Computed values

According to r2SCAN+SOC, In4SeS (#38) (+1.5% biaxial strain in the (001) plane, other dimensions held) has a density of states within about 0.2 eV of the Fermi level of 0.210 states/eV per atom. According to HLE17, Co5Ag3 (P3m1) (spins ferromagnetic) has a density of states within about 0.2 eV of the Fermi level of 0.687 states/eV per atom, a spin polarisation near the Fermi level of -68.88 % and a largest spin moment on one atom of 1.801 μB. According to DFT (r2SCAN), ZrCrNb2C4 (C2/m) has a density of states within about 0.2 eV of the Fermi level of 0.244 states/eV per atom, a spin polarisation near the Fermi level of -22.11 % and a largest spin moment on one atom of 2.450 μB. According to DFT (r2SCAN), Sr3C (#67) (at 1.5 GPa) has a density of states within about 0.2 eV of the Fermi level of 0.977 states/eV per atom. At the HSE12s level, RuPt4NiSi4 (Amm2) (remark: doubtful) shows a density of states within about 0.2 eV of the Fermi level of 0.259 states/eV per atom. According to DFT (PBEsol), Zr2AgNi3In2 (#115) (+3% uniaxial strain along [001]) has a density of states within about 0.2 eV of the Fermi level of 0.673 states/eV per atom, an energy relative to the unstrained cell of 2.628 meV/atom and a uniaxial stress, positive in tension of 1.940 GPa. At the LAK level, Zr2SnP (P63/mmc) shows a density of states within about 0.2 eV of the Fermi level of 0.657 states/eV per atom. At the HSEsol level, Mn3Ga2Si (#65) (on the lattice of Mn3Al2Si) shows a density of states within about 0.2 eV of the Fermi level of 0.405 states/eV per atom, a spin polarisation near the Fermi level of -35.13 % and a largest spin moment on one atom of 3.836 μB. According to rMGGAC, Co2Au2InSb (#187) has a density of states within about 0.2 eV of the Fermi level of 0.798 states/eV per atom, a spin polarisation near the Fermi level of -71.35 % and a largest spin moment on one atom of 1.068 μB. According to SCAN+rVV10, Hf4C2AsS (#187) (-1% uniaxial strain along [0001]) has a density of states within about 0.2 eV of the Fermi level of 0.332 states/eV per atom. At the DFT (LDA) level, TiPtNi2Si4 (#6) shows a density of states within about 0.2 eV of the Fermi level of 0.583 states/eV per atom. According to DFT (PBEsol), La2PdCdSb2O2 (#115) (on the lattice of La2PdZnSb2O2) has a density of states within about 0.2 eV of the Fermi level of 0.307 states/eV per atom. At the MS0 level, AgCu2Al4 (Cmmm) (on the lattice of RhCu2Al4) shows a density of states within about 0.2 eV of the Fermi level of 0.256 states/eV per atom. According to SG4, Nb2CoCu (I4/mmm) (+3% uniaxial strain along [110]) has a density of states within about 0.2 eV of the Fermi level of 0.990 states/eV per atom. According to DFT (LDA), RuPtAl (#63) has a density of states within about 0.2 eV of the Fermi level of 0.862 states/eV per atom. According to DFT (LDA), CdGaPTe (#160) has a density of states within about 0.2 eV of the Fermi level of 0.070 states/eV per atom. According to DFT (PBEsol), IrO3 (R-3c) (-2% biaxial strain in the (11-20) plane) has a density of states within about 0.2 eV of the Fermi level of 0.438 states/eV per atom, an energy relative to the unstrained cell of 8.824 meV/atom and a mean in-plane stress, positive in tension of -6.418 GPa. According to LDA (VWN), TiMo5 (P-3m1) has a density of states within about 0.2 eV of the Fermi level of 0.538 states/eV per atom. According to r2SCAN+D3(BJ), MnV2S6 (C2/m) (remark: doubtful) has a density of states within about 0.2 eV of the Fermi level of 0.263 states/eV per atom, a spin polarisation near the Fermi level of -53.52 % and a largest spin moment on one atom of 2.214 μB. According to PBEsol+SOC, body-centered cubic niobium (-2% uniaxial strain along [001]) has a density of states within about 0.2 eV of the Fermi level of 1.540 states/eV per atom, a mean Fermi velocity of 5.484 10⁵ m/s, an energy relative to the unstrained cell of 3.473 meV/atom and a uniaxial stress, positive in tension of -3.134 GPa. According to hybrid DFT (HSE06), ZrTiAg8 (#12) has a density of states within about 0.2 eV of the Fermi level of 0.425 states/eV per atom. At the DFT (LDA) level, LaIrGa5 (#123) shows a density of states within about 0.2 eV of the Fermi level of 0.317 states/eV per atom. According to SOGGA, Nb7Ge (#139) (+1.5% uniaxial strain along [110]) has a density of states within about 0.2 eV of the Fermi level of 1.146 states/eV per atom. According to HSE06+D3(BJ), W2VS5Te (#156) has a density of states within about 0.2 eV of the Fermi level of 0.051 states/eV per atom, a spin polarisation near the Fermi level of 51.31 % and a largest spin moment on one atom of 1.148 μB.